DFT results

compound, theory, remark, E° vs SHE [V]
aqueous half-reaction [MoCl(OH)3(H2O)2] + e⁻ ⇌ [MoCl(OH)3(H2O)2]⁻, PBE0-D3(BJ)/SMD//B3LYP-D4 with no outer waters and a literature proton hydration energy, the same calculation in ωB97M-V/SMD missed its lab check; the method's mean absolute error on like measurements is 0.38 V; a structure keeps a stray imaginary mode, -1.02
aqueous half-reaction [Ru(NH3)5(H2O)]³⁺ + e⁻ ⇌ [Ru(NH3)5(H2O)]²⁺, LC-ωPBE-D3(BJ)/SMD//B3LYP-D4 with no outer waters and a literature proton hydration energy, the same calculation in ωB97M-V/SMD missed its lab check; the method's mean absolute error on like measurements is 0.44 V, 0.10
aqueous half-reaction [VOCl(H2O)4]⁺ + e⁻ ⇌ [VCl(OH)2(H2O)3], ωB97M-V/SMD//B3LYP-D4 with 12 explicit outer waters, the method's mean absolute error on like measurements is 0.19 V, 0.41
aqueous half-reaction [Ir(NH3)4(H2O)2]⁴⁺ + e⁻ ⇌ [Ir(NH3)4(H2O)2]³⁺, ωB97M-V/SMD//B3LYP-D4 with no outer waters and a literature proton hydration energy, this method missed its lab check; the method's mean absolute error on like measurements is 0.49 V, 3.12